Simulation summary

zinc-blende gallium arsenide (space group F4̄3m), beryllium–silicon defect pair (BeGa–SiGa), charge 0, Cs symmetry, local vibrational mode: the 2nd highest of 6 / r²SCAN / harm. freq. 469 1/cm / harmonic vibrational frequency (64-site supercell, single k-point) 467 1/cm
orthorhombic antimony selenide, tantalum-for-antimony substitution (TaSb), on the 4c site with 5 Se neighbours at a mean 2.84 Å / HSE (remark: this charge state isn't settled) / shortest Ta–Se separation, defect charge +2 2.33 angstrom / off-center distance of the Ta dopant, charge state +2 0.64 angstrom / shortest Ta–Se separation, defect charge +1 2.55 angstrom / off-center distance of the Ta dopant, charge state +1 0.29 angstrom / shortest Ta–Se separation, defect charge -2 2.34 angstrom / off-center distance of the Ta dopant, charge state -2 0.70 angstrom
gaseous InMe2(OSiH3), name: dimethyl(siloxo)indium / binary-encounter-Bethe (BEB) theory on G0W0 levels//ωB97X-D3(BJ) (remark: not checked against measurements) / 70 eV total electron ionisation (EI) cross-section 16.9 Å² / 100 eV total electron ionisation (EI) cross-section 16.4 Å² / 200 eV total electron ionisation (EI) cross-section 13.2 Å² / 500 eV total electron ionisation (EI) cross-section 7.88 Å² / 1000 eV total electron ionisation (EI) cross-section 4.82 Å²
3C-silicon carbide (space group F4̄3m), cobalt interstitial (Coᵢ), charge -1, no free-carrier scattering, 1e20 defects/cm³ / PBEsol (partly with r2SCAN force constants) + T-matrix and Boltzmann transport (remark: the same calculation in r2SCAN missed its lab check on dopants that give free carriers; the defect's scattering is probably a little low; may not be converged in the phonon mesh) / lattice thermal conductivity κL at 200 K 301 W m⁻¹ K⁻¹ / lattice thermal conductivity κL at 400 K 164 W m⁻¹ K⁻¹ / lattice thermal conductivity κL at 600 K 116 W m⁻¹ K⁻¹
CH₃CH₂CH₂* → CH₃CHCH₂* + H* on the Si-terminated Mo₅Si₃(110) surface / r2SCAN+rVV10//rev-vdW-DF2 (remark: not checked against measurements) / reaction energy with each species adsorbed separately -0.44 eV
chlorine-doped α-Ga₂O₃ (R-3c), 4.17% O-site substitution, 2.6×10²¹ cm⁻³, periodic array of neutral dopants, at the undoped r2SCAN lattice, no spin-orbit coupling / TASK on r2SCAN geometries (remark: not checked against measurements) / Fermi energy referenced to the CBM (RBA, dopant-free host, same electron density) 1.726 eV / D(EF) for rigid bands of the pure host at matched electron density 3.1e+21 per eV per cm³
perovskite SrZrO₃ with 1 Zn_Zr and 2 Ta_Zr substitutions in 8 formula units, lowest arrangement found, stress-free, space group P-1, pseudocubic axes a ≤ b ≤ c / GGA-PBEsol (remark: not checked against measurements) / length of lattice vector a 4.045 angstrom / unit cell parameter b 4.055 angstrom / c-axis lattice constant 4.064 angstrom / V/Z 66.65 Å³ / average cation–anion–cation bond angle between linked octahedra 157.1 ° / max. cell-angle deviation from 90° 0.4 °
N-covered Al(100) at a coverage of 12.6 N atoms/nm², starting from the clean surface, reaction 1/2 N2(g) → N(surface), 1.27 nm² cell / r2SCAN+rVV10 (remark: this method missed its lab check; a rebuilt layer, which a real surface needn't reach) / mean differential reaction energy over the range from zero to this coverage -2.30 eV / mean energy change of the reaction on going from 9.4 nm⁻² to this coverage -2.94 eV
reaction Ir(C2H4)2(acac)* → Ir(C2H4)(acac)* + C2H4* on Ir(111) precovered with 7.4 Si per nm², 1.61 nm² cell, acac: acetylacetonate / optB88-vdW//rev-vdW-DF2 (remark: the same calculation in rev-vdW-DF2 missed its lab check on clean surfaces' barriers; the surface itself rearranges) / ETS − EIS, with the adsorbed reactant as initial state 1.07 eV / Ea,app (from the gas-phase reactant) -2.13 eV
ferroelectric LiNbO3 (space group R3c), Ga on Li's site / DD-RSH-CAM / (+2/+1) thermodynamic transition level below the conduction band edge 1.01 eV
reaction AlH(CH₃)₂* → AlH(CH₃)* + CH₃* on Al/Ir-terminated IrAl(110) precovered with 7.8 CH₃ per nm², 1.02 nm² cell / harmonic transition-state theory on RPBE//rev-vdW-DF2 (remark: the saddle has no imaginary mode on a rigid slab; the surface itself rearranges; the layer rearranges into a higher form than its reference, and a lower one may exist; any barrier to entering the layer is left out) / log10 of the unblocked reaction probability per gas-surface encounter at 300 °C (no blocking by the layer) -31.7
SiH₄* + F* → SiH₃* + HF* on Mo₃Si(110) (Si termination, precovered with 17.7 F per nm²), 1.35 nm² cell / RPBE//rev-vdW-DF2 (remark: not checked against measurements; the surface itself rearranges; it may split as it lands; the layer rearranges into a higher form than its reference, and a lower one may exist) / reaction energy with each species adsorbed separately 1.48 eV
Q³ α-cristobalite SiO₂(101) surface (4.9 SiOH nm⁻²), band of the skeletal bend at CH bonded to two C and Hf (mixed with the bend of CH bonded to two C and Hf; skeletal bend at Hf bonded to five C and three O; the higher in wavenumber of 2 such; 2 modes per cell) at the reacting site before the step O-Hf(C5H5)(OH)2* + H2O → O-Hf(OH)3* + CpH (earlier: HfCp(NMe2)3 binds at O-H and loses NMe2 as HNMe2, then H2O replaces the grafted group's NMe2 with OH, releasing HNMe2 (twice)), 1.6 nm² cell / r2SCAN+rVV10 (remark: not checked against measurements) / per-cell infrared absorption intensity for light polarized normal to the surface 0.4 km/mol
hafnium (space group P6₃/mmc), one fluorine atom captured by a single vacancy / r2SCAN+rVV10 on rescaled r2SCAN geometries (remark: not checked against measurements) / log₁₀ cv for 50% F trapping at 100 °C (cv in vacancies per host atom) -10.5 / log₁₀ cv for 50% F trapping at 400 °C (cv in vacancies per host atom) -6.2 / log₁₀ cv for 50% F trapping at 800 °C (cv in vacancies per host atom) -4.2
N2O adsorbed on Ru(0001) precovered with 9.8 CO per nm², 1.02 nm² cell / rev-vdW-DF2 / d_min(N–Ru), adsorbate N to surface Ru 2.10 angstrom / N–N bond length in the adsorbate 1.14 angstrom / length of the N–O bond in the adsorbed state 1.18 angstrom
MeNH2 adsorbed on bare monoclinic HfO2(-111), coverage 0.76 per nm², intact / HSE06-D3//r2SCAN+rVV10 / E_ads (negative for stable adsorption) -1.59 eV